Relaxed structures from a DFT study of Zn on Al's site near the interface of amorphous Al2O3 on amorphous InGa3Zn2O8

They can include metastable forms and reference structures, such as a clean host or a free molecule. Learned potentials proposed many of the starting structures, and made any amorphous part.

A periodic cell (Al51Ga30In10O158Zn21, net moment 1 μB), relaxed in r2SCAN:
270
Lattice="11 0 0 0 11 0 0 0 25.3497" pbc="T T T"
Ga 8.375 3.889 0.207
O 7.87 9.369 0.234
O 0.287 9.908 0.278
In 2.497 3.9 0.442
Zn 7.581 0.335 0.738
Zn 3.601 0.681 0.706
O 5.621 7.169 0.768
Ga 9.587 9.089 0.94
Ga 5.533 5.214 0.972
Ga 3.418 7.326 1.025
O 8.955 5.448 1.143
O 5.76 3.181 1.209
O 3.674 5.458 1.173
O 1.505 7.729 1.214
In 10.981 6.184 1.264
O 8.975 2.807 1.592
O 2.974 2.29 1.685
Zn 10.918 2.867 1.691
O 3.296 10.084 1.718
O 0.349 0.987 1.758
Zn 1.44 9.726 1.906
O 8.98 10.554 2.135
O 6.267 0.341 2.182
O 0.793 4.452 2.316
O 9.855 7.788 2.33
Ga 6.023 2.085 2.622
O 6.004 5.487 2.81
Zn 8.296 6.392 2.761
O 3.917 7.808 2.79
O 7.25 7.987 3.104
Ga 10.281 0.376 3.167
Zn 8.691 3.661 3.264
Ga 5.613 7.269 3.323
Ga 3.842 9.841 3.447
Ga 2.814 2.007 3.466
In 7.277 10.002 3.478
O 0.372 9.83 3.594
O 7.278 2.445 3.924
O 4.639 2.526 3.871
Zn 4.763 4.562 3.912
O 0.946 6.706 3.856
Ga 10.71 8.066 3.956
O 2.851 0.329 4.11
Ga 1.262 4.801 4.078
O 10.005 1.871 4.264
O 8.722 5.228 4.29
Zn 2.787 7.126 4.348
O 5.409 9.761 4.396
O 1.743 2.938 4.584
O 3.099 5.199 4.676
O 8.671 10.685 4.908
O 2.941 8.91 5.039
Zn 1.598 10.351 5.132
Ga 8.305 1.523 5.199
O 5.141 7.215 5.154
Ga 5.478 2.44 5.573
O 5.904 4.248 5.617
O 10.02 7.991 5.62
O 0.516 4.696 5.822
Zn 10.705 2.9 5.864
Ga 4.611 8.848 5.978
O 6.648 1.131 6.098
In 7.813 4.985 6.202
Zn 4.808 5.845 6.402
O 8.752 2.861 6.483
In 2.431 3.86 6.543
Zn 10.749 6.333 6.589
O 4.04 2.434 6.741
In 9.127 9.575 6.68
O 0.537 10.298 6.677
O 4.522 10.45 6.987
O 7.088 9.165 7.187
O 0.955 2.451 7.436
O 1.369 7.058 7.414
Ga 6.3 10.806 7.388
O 9.196 5.727 7.474
O 6.318 6.012 7.633
O 3.647 5.09 7.739
Ga 0.865 8.739 7.745
Zn 1.488 0.571 7.788
O 4.215 8.052 7.787
O 8.869 0.255 8.066
O 10.121 8.806 8.422
Ga 4.445 1.931 8.458
In 8.041 2.219 8.461
O 6.129 1.176 8.686
Zn 2.9 6.707 8.677
Ga 3.853 9.798 8.677
In 6.188 7.821 8.767
O 3.153 0.751 8.906
Ga 5.465 4.837 8.94
O 2.012 9.57 8.872
O 7.137 3.999 9.067
Ga 0.382 2.762 9.21
Zn 8.775 5.146 9.25
O 9.652 3.227 9.496
O 5.506 9.712 9.591
O 0.264 0.894 9.7
O 4.522 3.307 9.666
O 1.648 3.979 9.775
Ga 9.599 10.959 9.773
Ga 9.512 7.901 9.886
O 4.887 6.303 9.961
O 7.798 7.286 9.951
O 10.098 6.237 10.335
Zn 1.924 0.098 10.389
O 8.208 1.011 10.543
Zn 6.303 0.233 10.553
O 2.14 6.966 10.564
Ga 3.099 3.382 10.816
O 9.814 9.483 10.928
In 0.798 5.445 11.142
O 3.028 9.838 11.286
O 2.461 1.801 11.528
In 9.139 2.618 11.621
Zn 7.859 6.315 11.748
Ga 4.478 6.382 11.769
Ga 2.245 8.315 11.849
O 0.004 3.58 11.934
O 5.307 0.986 12.03
O 3.515 4.717 12.034
O 8.211 4.458 12.132
O 6.11 6.944 12.398
Zn 3.676 0.157 12.551
O 10.313 1.184 12.78
Ga 1.095 1.621 12.807
Ga 9.892 9.104 12.771
O 8.531 7.858 12.917
O 0.682 8.36 12.915
O 3.514 7.491 12.959
O 0.603 5.681 13.258
Ga 6.173 1.8 13.391
O 1.957 0.109 13.498
O 8.018 2.103 13.597
O 5.947 3.606 13.585
Ga 6.79 8.259 13.562
Al 0.031 4.09 13.656
Zn 4.118 4.147 13.759
Al 7.781 4.055 13.811
O 6.579 10.061 13.769
O 1.285 2.918 14.074
Al 0.753 7.106 14.222
O 9.753 10.127 14.279
Ga 9.45 1.014 14.537
O 9.541 4.011 14.584
O 7.392 5.492 14.763
Al 3.77 7.512 14.815
O 4.234 5.713 15.006
O 5.545 1.35 15.124
O 5.798 7.642 15.087
O 3.347 9.326 15.064
Al 1.99 10.511 15.141
O 2.121 6.786 15.232
O 10.444 7.478 15.255
Al 6.53 10.838 15.326
O 3.314 3.439 15.501
Zn 8.848 6.49 15.595
Al 5.892 5.813 15.651
Al 1.47 2.53 15.844
Al 9.931 9.101 15.755
O 8.127 0.384 15.9
O 10.57 1.919 15.881
Al 2.588 5.139 15.874
O 2.336 0.983 16.028
O 8.281 8.479 16.021
O 0.623 9.788 16.071
Al 4.828 2.703 16.154
O 0.888 4.297 16.175
Al 9.861 3.579 16.399
O 5.831 4.135 16.52
O 5.758 9.832 16.53
Al 6.688 8.261 16.716
Al 4.089 9.392 16.694
O 8.149 2.857 16.95
O 4.079 7.674 16.949
O 9.069 5.132 17.024
O 6.731 6.42 17.188
Al 7.393 4.432 17.337
Al 8.08 1.205 17.476
O 4.396 1.93 17.643
O 2.713 5.33 17.624
O 2.929 10.194 17.641
O 1.634 2.516 17.814
Al 1.147 9.633 17.79
Al 2.765 1.024 17.91
Al 2.958 7.01 18.112
O 10.407 3.443 18.249
Al 1.251 4.334 18.196
O 1.474 7.947 18.209
O 6.646 0.63 18.349
O 10.319 9.119 18.284
O 9.455 0.811 18.528
O 6.967 8.567 18.466
O 0.991 0.207 18.646
Al 0.027 1.799 18.587
O 0.223 5.721 18.706
Al 9.533 5.024 18.948
Al 7.337 6.848 18.91
Al 10.815 7.439 18.888
O 7.56 4.778 19.089
Al 5.226 1.576 19.186
O 9.088 6.853 19.151
Al 6.485 10.077 19.363
Al 9.54 10.255 19.415
O 3.494 0.96 19.666
O 3.581 6.846 19.738
O 4.844 9.363 19.694
O 1.986 4.216 20.001
O 6.017 2.925 20.141
O 6.064 6.469 20.102
O 0.543 1.888 20.318
O 8.031 10.082 20.286
Al 1.082 0.149 20.519
Al 6.228 4.721 20.492
O 5.775 0.475 20.633
O 2.241 9.767 20.634
O 9.804 4.631 20.716
Al 3.03 5.484 20.668
O 0.275 7.511 20.698
Al 5.005 7.838 20.661
Al 3.929 10.536 20.684
O 10.542 10.3 20.84
Al 1.446 3.041 21.216
O 4.416 4.638 21.377
Al 6.597 1.829 21.484
Al 0.058 5.71 21.546
Al 1.88 8.249 21.592
O 1.8 6.326 21.703
O 6.316 8.545 21.714
O 3.683 8.137 21.933
Al 7.676 9.542 21.936
O 8.29 2.289 21.975
O 7.229 4.86 22.037
Al 8.845 4.088 22.122
O 2.794 2.438 22.247
O 1.11 0.387 22.324
O 0.616 4.056 22.387
O 4.014 10.916 22.514
Al 10.711 10.186 22.646
Al 4.202 3.433 22.669
O 9.905 6.076 22.797
O 9.184 9.053 22.753
O 7.166 0.061 22.9
O 5.691 2.489 22.856
Al 2.587 0.831 23.071
O 0.914 8.824 23.061
Al 8.483 1.3 23.474
Al 6.652 5.757 23.465
O 5.065 6.341 23.499
Al 4.312 7.88 23.53
Al 9.321 7.476 23.589
Al 5.452 10.772 23.579
O 10.011 0.475 23.894
O 9.327 3.767 23.891
Al 0.091 4.002 24.048
O 7.652 7.098 24.075
O 5.441 9.123 24.22
O 4.083 3.506 24.432
O 2.95 7.982 24.65
O 2.162 0.581 24.726
Al 5.743 2.607 24.775
O 6.701 4.558 24.836
Al 1.13 8.386 24.813
O 5.16 0.877 24.914
O 7.577 1.917 24.87
O 0.97 5.192 24.994
O 10.343 7.712 25.018
O 0.543 2.62 25.068
Al 6.659 8.182 25.117
Al 0.448 0.771 25.241

A periodic cell (Al51Ga30In10O158Zn21, charge -1), relaxed in r2SCAN:
270
Lattice="11 0 0 0 11 0 0 0 25.3497" pbc="T T T"
Ga 8.358 3.893 0.23
O 7.854 9.363 0.232
O 0.273 9.898 0.278
In 2.502 3.897 0.43
Zn 7.552 0.318 0.709
Zn 3.601 0.674 0.685
O 5.628 7.19 0.788
Ga 9.576 9.079 0.924
Ga 5.534 5.227 0.961
Ga 3.409 7.332 1.01
O 5.775 3.18 1.211
O 3.675 5.465 1.156
O 8.936 5.45 1.171
In 10.965 6.179 1.246
O 1.494 7.72 1.198
O 8.97 2.81 1.616
O 2.98 2.288 1.677
Zn 10.915 2.859 1.695
O 3.283 10.095 1.723
O 0.348 0.977 1.761
Zn 1.43 9.709 1.895
O 8.973 10.544 2.134
O 6.265 0.338 2.18
O 0.777 4.454 2.321
O 9.853 7.786 2.323
Ga 6.03 2.082 2.62
O 5.994 5.487 2.806
Zn 8.293 6.388 2.785
O 3.902 7.81 2.782
O 7.252 7.979 3.141
Ga 10.274 0.367 3.16
Zn 8.686 3.659 3.284
Ga 5.603 7.274 3.3
Ga 3.832 9.845 3.448
Ga 2.814 2.004 3.456
In 7.277 9.999 3.474
O 0.37 9.822 3.592
O 7.27 2.435 3.943
O 4.64 2.523 3.868
Zn 4.766 4.559 3.914
O 0.948 6.708 3.866
Ga 10.706 8.061 3.951
O 2.849 0.333 4.12
Ga 1.256 4.801 4.074
O 10.001 1.854 4.274
O 8.712 5.219 4.316
Zn 2.79 7.124 4.353
O 5.403 9.759 4.388
O 1.741 2.934 4.575
O 3.096 5.191 4.675
O 8.665 10.67 4.918
O 2.935 8.914 5.041
O 5.115 7.211 5.14
Zn 1.588 10.35 5.129
Ga 8.304 1.507 5.213
Ga 5.486 2.431 5.567
O 5.9 4.243 5.623
O 10.012 7.98 5.615
O 0.513 4.687 5.819
Zn 10.703 2.893 5.864
Ga 4.611 8.847 5.974
O 6.646 1.118 6.108
In 7.806 4.97 6.231
Zn 4.8 5.849 6.399
O 8.757 2.841 6.5
In 2.435 3.852 6.53
Zn 10.743 6.324 6.586
O 4.042 2.429 6.733
In 9.123 9.56 6.69
O 0.52 10.286 6.671
O 4.528 10.442 6.985
O 7.083 9.153 7.184
O 0.959 2.445 7.434
O 1.376 7.046 7.393
Ga 6.302 10.796 7.408
O 9.205 5.706 7.489
O 6.31 6.017 7.629
O 3.643 5.083 7.738
Ga 0.861 8.721 7.734
Zn 1.474 0.556 7.785
O 4.209 8.045 7.792
O 8.857 0.233 8.092
O 10.122 8.762 8.413
Ga 4.44 1.927 8.451
In 8.048 2.213 8.489
O 6.126 1.18 8.691
Zn 2.882 6.692 8.691
Ga 3.85 9.789 8.673
In 6.184 7.817 8.773
O 3.152 0.738 8.887
Ga 5.454 4.833 8.935
O 2.004 9.564 8.853
O 7.133 4.003 9.035
Ga 0.385 2.756 9.206
Zn 8.773 5.146 9.272
O 9.663 3.232 9.524
O 5.517 9.722 9.575
O 0.262 0.886 9.691
O 4.511 3.303 9.66
O 1.631 3.973 9.803
Ga 9.589 10.972 9.807
O 7.798 7.284 9.947
Ga 9.515 7.897 9.9
O 4.881 6.296 9.963
Zn 1.928 0.079 10.373
O 10.084 6.232 10.372
Zn 6.305 0.245 10.556
O 8.206 1.038 10.555
O 2.103 6.939 10.563
Ga 3.092 3.369 10.823
O 9.811 9.483 10.934
In 0.766 5.412 11.204
O 3.038 9.809 11.254
O 2.461 1.765 11.489
In 9.179 2.638 11.667
Zn 7.866 6.321 11.758
Ga 4.486 6.37 11.777
Ga 2.235 8.296 11.835
O 5.305 0.98 12.034
O 3.534 4.699 12.037
O 0.021 3.579 12.056
O 8.178 4.454 12.109
O 6.112 6.96 12.39
Zn 3.679 0.13 12.536
O 10.308 1.109 12.743
Ga 1.082 1.574 12.763
Ga 9.896 9.117 12.793
O 3.515 7.491 12.946
O 8.53 7.872 12.914
O 0.677 8.36 12.909
O 0.655 5.684 13.296
Ga 6.182 1.789 13.397
O 1.967 0.061 13.474
O 8.027 2.088 13.59
O 5.954 3.594 13.588
Ga 6.793 8.264 13.571
Zn 4.12 4.121 13.766
Al 7.788 4.063 13.803
O 6.578 10.068 13.772
Al 0.158 4.096 13.861
O 1.388 2.811 14.024
Al 0.758 7.128 14.239
O 9.752 10.117 14.315
Ga 9.454 1 14.534
O 9.522 3.994 14.567
O 7.382 5.513 14.734
Al 3.78 7.522 14.803
O 4.225 5.714 14.988
O 5.546 1.351 15.132
O 5.782 7.646 15.082
O 3.376 9.326 15.075
Al 2.016 10.508 15.134
O 2.135 6.837 15.243
O 10.439 7.487 15.26
Al 6.525 10.834 15.335
O 3.326 3.444 15.514
Al 5.886 5.814 15.641
Zn 8.839 6.5 15.593
Al 1.522 2.536 15.805
O 0.857 4.324 15.834
Al 2.561 5.159 15.836
Al 9.94 9.099 15.812
O 8.12 0.388 15.903
O 10.577 1.925 15.857
O 2.358 0.981 16.026
O 8.268 8.481 16.017
O 0.652 9.787 16.057
Al 4.833 2.704 16.166
Al 9.829 3.572 16.376
O 5.834 4.14 16.509
O 5.755 9.826 16.532
Al 6.681 8.258 16.723
Al 4.092 9.37 16.721
O 8.14 2.858 16.957
O 9.05 5.128 16.996
O 4.083 7.655 16.987
O 6.722 6.421 17.177
Al 7.384 4.438 17.344
Al 8.066 1.206 17.476
O 2.646 5.314 17.588
O 2.945 10.206 17.646
O 4.401 1.945 17.662
O 1.649 2.586 17.757
Al 1.164 9.646 17.779
Al 2.771 1.036 17.905
Al 2.929 6.988 18.129
O 10.441 3.474 18.195
O 1.48 7.972 18.208
O 10.316 9.153 18.233
O 6.636 0.629 18.343
Al 1.277 4.349 18.338
O 9.457 0.833 18.508
Al 0.028 1.818 18.541
O 6.944 8.569 18.469
O 1.008 0.247 18.6
O 0.226 5.752 18.627
Al 9.548 5.081 18.904
Al 7.332 6.852 18.906
Al 10.826 7.472 18.948
O 7.557 4.798 19.084
O 9.076 6.88 19.086
Al 5.228 1.577 19.21
Al 6.474 10.083 19.373
Al 9.54 10.271 19.391
O 3.491 0.96 19.675
O 4.826 9.374 19.68
O 3.543 6.816 19.763
O 6.033 2.936 20.141
O 1.991 4.245 20.064
O 6.055 6.479 20.102
O 0.568 1.918 20.262
O 8.036 10.086 20.262
Al 1.079 0.174 20.493
Al 6.246 4.731 20.503
O 5.804 0.489 20.638
Al 4.993 7.848 20.647
O 2.199 9.763 20.613
O 9.854 4.714 20.654
O 0.262 7.537 20.68
Al 3.877 10.505 20.68
Al 3.025 5.513 20.808
O 10.519 10.379 20.819
Al 1.401 3.051 21.25
O 4.456 4.641 21.406
Al 6.644 1.853 21.482
Al 0.104 5.857 21.493
Al 1.808 8.161 21.532
O 6.311 8.583 21.688
O 1.863 6.249 21.909
O 3.668 8.172 21.899
Al 7.684 9.568 21.917
O 8.328 2.348 21.982
O 7.268 4.888 22.035
Al 8.962 4.225 22.136
O 1.106 0.421 22.299
O 2.778 2.467 22.267
O 0.475 3.975 22.393
O 4.006 10.934 22.499
Al 10.716 10.194 22.611
Al 4.215 3.424 22.67
O 9.182 9.063 22.739
O 9.858 6.044 22.754
O 7.189 0.089 22.889
O 5.704 2.482 22.857
O 0.903 8.838 23.047
Al 2.579 0.84 23.06
Al 8.513 1.353 23.466
Al 6.652 5.764 23.453
O 5.079 6.389 23.512
Al 4.286 7.91 23.497
Al 5.462 10.792 23.543
Al 9.319 7.474 23.55
O 10.023 0.487 23.894
O 9.314 3.789 23.949
Al 0.08 3.978 24.07
O 7.655 7.104 24.063
O 5.435 9.143 24.194
O 4.097 3.499 24.436
O 2.95 8.012 24.649
O 2.155 0.568 24.715
Al 5.754 2.605 24.772
O 6.689 4.574 24.838
Al 1.122 8.387 24.785
O 5.17 0.872 24.908
O 7.582 1.922 24.877
O 0.964 5.175 24.999
O 10.335 7.698 24.994
O 0.551 2.607 25.092
Al 6.642 8.183 25.086
Al 0.44 0.759 25.235

A periodic cell (Al51Ga30In10O158Zn21, charge -1), relaxed in HSE06:
270
Lattice="11 0 0 0 11 0 0 0 25.3497" pbc="T T T"
Ga 8.368 3.928 0.221
O 7.857 9.351 0.229
O 0.272 9.897 0.273
In 2.523 3.895 0.397
Zn 7.522 0.295 0.691
Zn 3.591 0.682 0.676
O 5.622 7.189 0.742
Ga 5.537 5.235 0.945
Ga 9.577 9.077 0.92
Ga 3.43 7.329 0.982
O 3.68 5.463 1.117
O 5.782 3.178 1.199
O 8.943 5.481 1.153
In 10.97 6.185 1.232
O 1.504 7.713 1.175
O 8.98 2.852 1.6
O 0.335 0.99 1.732
O 2.966 2.306 1.672
Zn 10.927 2.878 1.654
O 3.277 10.12 1.743
Zn 1.434 9.693 1.881
O 8.974 10.534 2.139
O 6.277 0.345 2.193
O 0.737 4.48 2.337
O 9.869 7.793 2.32
Ga 6.044 2.091 2.614
O 3.917 7.814 2.749
O 5.981 5.504 2.784
Zn 8.3 6.402 2.779
Ga 10.28 0.382 3.13
O 7.246 7.99 3.118
Zn 8.686 3.658 3.285
Ga 5.604 7.285 3.301
Ga 2.825 2.02 3.454
Ga 3.841 9.874 3.454
In 7.284 9.999 3.471
O 0.371 9.839 3.583
O 7.279 2.434 3.938
O 4.652 2.535 3.857
Zn 4.772 4.571 3.911
O 0.948 6.73 3.881
Ga 10.708 8.08 3.951
O 2.863 0.358 4.132
Ga 1.256 4.819 4.073
O 9.998 1.831 4.282
O 8.683 5.224 4.312
Zn 2.8 7.134 4.304
O 5.413 9.744 4.378
O 1.756 2.955 4.569
O 3.096 5.205 4.658
O 8.623 10.664 4.945
O 2.948 8.921 5.01
O 5.113 7.207 5.132
Zn 1.593 10.345 5.115
Ga 8.297 1.503 5.214
Ga 5.474 2.442 5.564
O 5.9 4.248 5.62
O 10.009 8.01 5.611
O 0.514 4.694 5.81
Zn 10.687 2.909 5.875
Ga 4.606 8.839 5.96
O 6.631 1.135 6.106
In 7.797 4.964 6.22
Zn 4.795 5.857 6.413
O 8.746 2.834 6.501
In 2.429 3.858 6.515
Zn 10.739 6.34 6.579
O 4.04 2.443 6.733
In 9.11 9.563 6.703
O 0.563 10.293 6.686
O 4.528 10.43 6.973
O 7.087 9.168 7.216
O 0.956 2.475 7.447
O 1.347 7.066 7.422
Ga 6.293 10.805 7.389
O 9.193 5.696 7.463
O 6.301 6.01 7.641
O 3.614 5.085 7.726
Zn 1.463 0.587 7.794
O 4.215 8.038 7.773
Ga 0.859 8.744 7.764
O 8.871 0.246 8.099
Ga 4.437 1.927 8.446
O 10.113 8.776 8.418
In 8.049 2.209 8.5
O 6.121 1.172 8.687
Zn 2.859 6.685 8.692
Ga 3.852 9.779 8.653
In 6.173 7.816 8.777
O 3.153 0.731 8.868
Ga 5.458 4.832 8.95
O 2.025 9.537 8.893
O 7.13 3.992 9.031
Ga 0.384 2.761 9.223
Zn 8.78 5.143 9.25
O 9.661 3.227 9.53
O 4.491 3.305 9.648
O 5.494 9.71 9.582
O 0.274 0.887 9.686
O 1.617 3.972 9.844
Ga 9.597 10.984 9.815
O 7.786 7.281 9.943
Ga 9.495 7.906 9.899
O 4.881 6.292 9.97
Zn 1.961 0.084 10.377
O 10.079 6.244 10.36
Zn 6.292 0.244 10.558
O 8.214 1.048 10.558
O 2.109 6.913 10.594
Ga 3.089 3.37 10.838
O 9.793 9.486 10.937
In 0.736 5.418 11.215
O 3.019 9.803 11.304
O 2.454 1.765 11.504
In 9.176 2.642 11.683
Zn 7.844 6.321 11.769
Ga 4.474 6.365 11.783
Ga 2.233 8.28 11.853
O 3.574 4.679 12.047
O 5.317 0.963 12.064
O 10.993 3.602 12.067
O 8.165 4.448 12.127
O 6.094 6.966 12.399
Zn 3.698 0.092 12.577
O 10.323 1.129 12.758
Ga 1.102 1.557 12.799
Ga 9.888 9.1 12.793
O 8.509 7.878 12.914
O 0.665 8.343 12.908
O 3.507 7.474 12.967
O 0.66 5.676 13.305
Ga 6.195 1.772 13.424
O 1.982 0.064 13.52
O 8.037 2.077 13.598
O 5.967 3.572 13.626
Ga 6.777 8.26 13.583
Zn 4.142 4.124 13.787
Al 7.786 4.058 13.821
O 6.564 10.059 13.803
Al 0.147 4.091 13.862
O 1.383 2.82 14.036
Al 0.761 7.118 14.242
O 9.749 10.119 14.302
Ga 9.456 1.002 14.538
O 9.52 3.995 14.583
O 7.381 5.503 14.756
Al 3.774 7.509 14.83
O 4.226 5.708 15.013
O 5.786 7.636 15.101
O 3.374 9.315 15.092
O 5.552 1.341 15.155
O 10.428 7.488 15.238
Al 2.019 10.502 15.175
O 2.129 6.82 15.254
Al 6.527 10.824 15.364
O 3.329 3.439 15.525
Zn 8.839 6.495 15.62
Al 5.887 5.808 15.662
Al 1.515 2.538 15.818
Al 9.937 9.097 15.784
O 8.124 0.385 15.912
O 10.575 1.925 15.86
O 0.857 4.316 15.859
Al 2.56 5.147 15.851
O 2.349 0.985 16.046
O 8.277 8.481 16.038
O 0.636 9.782 16.072
Al 4.834 2.699 16.183
Al 9.834 3.565 16.388
O 5.836 4.134 16.529
O 5.754 9.811 16.554
Al 6.689 8.251 16.738
Al 4.092 9.354 16.736
O 8.146 2.853 16.97
O 9.054 5.119 17.012
O 4.071 7.641 16.988
O 6.729 6.416 17.189
Al 7.391 4.43 17.352
Al 8.073 1.202 17.484
O 2.64 5.306 17.6
O 2.928 10.197 17.634
O 4.4 1.935 17.673
O 1.647 2.581 17.771
Al 1.15 9.635 17.795
Al 2.768 1.029 17.914
Al 2.921 6.978 18.134
O 10.446 3.47 18.206
O 1.477 7.963 18.219
O 6.643 0.621 18.348
Al 1.27 4.344 18.34
O 10.329 9.146 18.273
O 9.467 0.832 18.51
Al 0.035 1.816 18.549
O 6.94 8.553 18.486
O 1.009 0.243 18.61
O 0.225 5.747 18.643
Al 9.55 5.077 18.914
Al 7.335 6.839 18.918
Al 10.825 7.466 18.968
O 7.555 4.792 19.092
O 9.077 6.869 19.096
Al 5.232 1.559 19.215
Al 6.477 10.073 19.384
Al 9.551 10.277 19.399
O 3.496 0.941 19.676
O 4.82 9.371 19.666
O 3.552 6.809 19.76
O 6.035 2.924 20.145
O 1.994 4.246 20.066
O 6.059 6.469 20.113
O 0.578 1.916 20.268
O 8.046 10.09 20.257
Al 1.08 0.172 20.498
Al 6.246 4.72 20.506
O 5.813 0.48 20.638
Al 4.998 7.846 20.635
O 2.189 9.756 20.614
O 9.855 4.706 20.663
O 0.262 7.525 20.694
Al 3.868 10.484 20.678
Al 3.032 5.51 20.806
O 10.518 10.389 20.829
Al 1.412 3.051 21.247
O 4.457 4.626 21.402
Al 6.654 1.842 21.478
Al 0.116 5.841 21.497
Al 1.807 8.154 21.531
O 6.314 8.604 21.657
O 1.876 6.251 21.905
O 3.671 8.184 21.884
Al 7.69 9.572 21.908
O 8.331 2.347 21.982
O 7.268 4.88 22.036
Al 8.958 4.223 22.135
O 1.108 0.415 22.3
O 2.781 2.46 22.264
O 0.496 3.986 22.387
O 4.006 10.933 22.49
Al 10.718 10.192 22.612
Al 4.226 3.404 22.657
O 9.184 9.062 22.733
O 9.871 6.036 22.759
O 7.197 0.091 22.879
O 5.71 2.461 22.853
O 0.902 8.835 23.045
Al 2.581 0.834 23.052
Al 6.653 5.769 23.441
Al 8.516 1.357 23.463
O 5.088 6.406 23.478
Al 9.331 7.474 23.539
Al 4.294 7.924 23.479
Al 5.468 10.804 23.521
O 10.024 0.486 23.887
O 9.32 3.783 23.941
O 7.662 7.108 24.038
Al 0.085 3.979 24.056
O 5.449 9.152 24.169
O 4.111 3.489 24.42
O 2.961 8.025 24.637
O 2.155 0.565 24.705
Al 5.765 2.592 24.766
O 6.696 4.587 24.834
Al 1.127 8.39 24.777
O 5.174 0.863 24.904
O 7.583 1.91 24.871
O 0.968 5.155 25.008
O 10.34 7.702 24.986
O 0.561 2.604 25.066
Al 6.646 8.181 25.057
Al 0.44 0.759 25.216
